First-principles data

Ni2PAs in C2/m / DFT (PBEsol) / formation energy -0.42 eV/atom
WMo₂, (010)-oriented slab, ~9 Å thick ({110} of the parent cubic lattice), outermost Mo replaced by Ta / DFT (PBEsol) / mean nearest-neighbour (NN) spacing 2.685 Å / height difference Δz between the highest and lowest atoms 6.692 Å / first-neighbor distance from a substitutional site to the film's host atoms 2.681 Å
ZrN in P6₃/mmc, hexagonal / PW91 (remark: doubtful) / average vF 4.788 10⁵ m/s
Mg2SSe in P-4m2, As substituting for Se, 1 in 8 / DFT (PBEsol) / net μ_spin per cell 1 μB / maximum local spin moment 0.310 μB
ScIn2Al3Mg3O12 in Cm / LAK (remark: doubtful) / directional harmonic mean hole mass ⟨1/mh*⟩⁻¹ 2.423 mₑ
BaSrHfTiO₆ in Pmm2, orthorhombic / DFT (PBE) (remark: doubtful: the cell and its end members may not have kept one structure) / energy relative to the composition-weighted average of BaSrTi₂O₆ and BaSrHf₂O₆ in their P4mm forms 2.900 meV atom⁻¹
Al₄TeSSe₂ in P3m1, trigonal / DFT-LDA / directional harmonic mean hole mass ⟨1/mh*⟩⁻¹ 0.307 mₑ / GH 18.56 GPa / aggregate Young's modulus Y (VRH) 46.52 GPa / maximum zone-centre phonon frequency ω_max of the modelled cell 461.0 cm^-1 / energy relative to the composition-weighted average of Al₂TeSe and Al₂SSe in their P6̄m2 forms 23.29 meV atom⁻¹
GeSi2 in P3m1, P substituting for Si (site 7 of 8), 12.5% P / PBE0 (remark: doubtful) / net μ_spin per cell 0.040 μB / maximum local spin moment 0.010 μB
Pb₂SSe(110) slab in P4/mmm, tetragonal, 9.0 Å thick layer / DFT (PBEsol) / CBM depth below vacuum 3.77 eV
zinc blende CdSe / DFT (PBEsol) / a-axis length 6.090 Å; vs measured: a = 6.052 Å (cubic)
SrCu₂Sb₂(100) slab in P4/nmm, tetragonal, 9.0 Å thick layer / optB88-vdW (remark: doubtful: it includes the strain energy of another functional's geometry) / surface energy γ 0.66 J m-2
Zr2Fe in I4/mcm, (101) surface, 10.4 Å film / DFT (PBEsol) / density of states N(E) averaged over approximately EF ± 0.2 eV 1.218 states/eV per atom
vacancy-ordered double perovskite Cs₂PtI₆, Al_Pt center, 1/4 substitution / DFT (PBEsol) (remark: doubtful) / net μ_spin per cell 0.418 μB / maximum local spin moment 0.024 μB
Sn₂S₃Se in Cm, monoclinic, ultrathin sheet, 2-layer / r2SCAN+rVV10 (remark: doubtful) / valence band maximum below the vacuum level 6.47 eV
TiSi in Cmmm, (010) surface, 12.3 Å film / DFT (PBEsol) / surface energy γ 1.40 J m-2
La₂Pd₄As₃P in Amm2, orthorhombic / LAK (remark: doubtful: it includes the strain energy of another functional's geometry) / energy relative to the composition-weighted average of LaPd₂As₂ and LaPd₂P₂ in their I4/mmm forms 3.362 meV atom⁻¹
LaRh₂B₂C(100) slab in I4/mmm, tetragonal, 7.7 Å thick layer / DFT (PBEsol) / surface energy γ 2.02 J m-2
Sc2CO in R-3m, (10-10) surface, 4.6 Å film / r2SCAN meta-GGA / density of states N(E) averaged over approximately EF ± 0.2 eV 0.334 states/eV per atom
PtTe2 in P-3m1 / r2SCAN+D3(BJ) / density of states N(E) averaged over approximately EF ± 0.4 eV 0.374 states/eV per atom
Ni₂GeO₄ in I4₁/amd, tetragonal, Al_Ge center, 1/4 substitution / PBEsol+U / net μ_spin per cell 15 μB / maximum local spin moment 1.764 μB
MnCoPd₆ in P4/mmm, tetragonal / LDA (VWN) / net magnetization 0.92 μB per atom
LiLaIn6 in P4/mmm / r2SCAN meta-GGA / volume per atom 25.0 A^3/atom
WMoS4 in C2/m, sheet, 4 layers / PBE+D3(BJ) / cleaving energy 0.57 J m-2
MgCd2ZnTeSe3 in P1 / DFT (PBEsol) / D_calc 5.123 g cm⁻³ / mean nearest-neighbour (NN) spacing 2.533 Å / a-axis length 6.041 Å / unit-cell edge length b 6.045 Å / c-axis length 7.370 Å / mean interatomic distance between tellurium and its 4 nearest neighbouring atoms 2.731 Å
Sb₂STe₂ in R3m, rhombohedral, ultrathin sheet, 2-layer / DFT-LDA (remark: doubtful) / valence band maximum below the vacuum level 5.93 eV
Sn2Si2Ge3C in Cm, (010) surface, 3.9 Å film / DFT (PBEsol) / calculated band gap Eg 0.00 eV
InGaPSb in P3m1, trigonal, Sn_Ga center (next to 4 P), with 25% tin / DFT (PBEsol) (remark: doubtful) / net μ_spin per cell 0.103 μB / maximum local spin moment 0.029 μB
CuBiSCl₂ in Cmcm, orthorhombic, Sn_Bi center, with 16.7% tin / PBE+D3(BJ) / net μ_spin per cell 0.997 μB / maximum local spin moment 0.122 μB
HfSiC₂(112̄0) slab in P3m1, trigonal, 6.7 Å thick layer / PET-OMAD-S (machine-learned potential) / surface energy γ 1.51 J m-2
bcc Ta(110) slab, 7.0 Å thick layer / DFT (PBEsol) / surface energy γ 2.62 J m-2; vs measured: Ta (Im-3m): mean surface energy 2.5 J/m² (at the melting point)
BaPbNb₂O₆ in P4/mmm, tetragonal, neutral Nbᵢ center, 30-atom cell, chemical potentials of the pure elements / DFT (PBE) (remark: doubtful) / defect formation enthalpy ΔHf 4.85 eV
C, Si_C center in a sheet, biaxial ε∥ = +3.2%, doping level 1 in 32 / DFT-LDA / CBM depth below vacuum 4.51 eV